r²SCAN+rVV10 predicts that the reaction C2H5* + H* → C2H6(g) (recombinative desorption) at two top atoms that face each other across a trough (Al-C2H5 and N-H) on otherwise clean AlN(10-10) (1.23 nm² cell) (remark: the saddle covers only part of the step; charges from the smooth valence density) has an AIM charge of the reacting Al atom in the transition structure of 2.39 e, an AIM charge of the reacting N atom in the transition structure of -2.20 e, an AIM charge of the reacting H atom in the transition structure of 0.35 e and an AIM charge of the reacting C atom in the transition structure of -0.46 e.
r²SCAN+rVV10 gives the ligand transfer F* + Hhfac → hfac* + HF, which hands hfac to a top Al atom (originally bonded to 5 F) on α-AlF3(11-20) (1.39 nm² cell) an atomic charge of the reacting Al atom at the transition state from Bader analysis of 2.66 e, an atomic charge of the reacting F atom at the transition state from Bader analysis of -0.80 e and an atomic charge of the reacting H atom at the transition state from Bader analysis of 0.79 e.